{"compound": "IrSnSb", "space_group": "F4̄3m", "method": "r2SCAN", "magnetic moment per atom [μB/atom]": 0.0}
{"compound": "spinel CoCr₂O₄", "measured": "saturation moment per atom = 0.0257 μB (spinel, 0 K)", "method": "r2SCAN+U", "magnetic moment per atom [μB/atom]": 0.4}
{"compound": "LaCo₄B", "space_group": "P6/mmm", "measured": "saturation moment per atom = 0.533 μB (CeCo4B type)", "method": "r2SCAN", "magnetic moment per atom [μB/atom]": 0.7}
{"compound": "La₅O₅(O₂)₃", "space_group": "Cm", "method": "r2SCAN", "remark": "the magnetic order is undecided", "magnetic moment per atom [μB/atom]": 0.1}
{"compound": "Pd₅AgBe₄", "space_group": "P4/mmm", "method": "r2SCAN", "magnetic moment per atom [μB/atom]": 0.0}
{"compound": "LiB₈N₈", "space_group": "P3m1", "method": "r2SCAN+D4", "magnetic moment per atom [μB/atom]": 0.0}
{"compound": "perovskite CaRhO3", "space_group": "Pnma", "method": "r2SCAN", "magnetic moment per atom [μB/atom]": 0.2}
{"compound": "Li₂MgGa₄Te₈", "space_group": "P1", "method": "r2SCAN", "magnetic moment per atom [μB/atom]": 0.0}
{"compound": "Ra₄CuAsS₃", "space_group": "P6₃/mmc", "method": "r2SCAN", "magnetic moment per atom [μB/atom]": 0.0}
{"compound": "Ta₂ReCoAl₂", "space_group": "C2/m", "method": "r2SCAN", "magnetic moment per atom [μB/atom]": 0.3}
{"compound": "Zr3Ru12AlC4", "space_group": "P4/mmm", "method": "HSE06", "magnetic moment per atom [μB/atom]": 0.0}
{"compound": "Cs₂K₂Ge₄Ta₂O₁₅", "space_group": "C2", "method": "r2SCAN", "magnetic moment per atom [μB/atom]": 0.0}
{"compound": "Zn3WN4", "space_group": "P-43m", "method": "HSE06", "magnetic moment per atom [μB/atom]": 0.0}
{"compound": "Cu₂ZnSiTe₃S", "space_group": "Cm", "method": "r2SCAN", "magnetic moment per atom [μB/atom]": 0.0}
{"compound": "Fe7Be6Al", "space_group": "P4/mmm", "method": "r2SCAN", "remark": "the magnetic order is undecided", "magnetic moment per atom [μB/atom]": 0.2}
{"compound": "Sr₂SnSe₃", "space_group": "P3̄m1", "method": "r2SCAN", "magnetic moment per atom [μB/atom]": 0.0}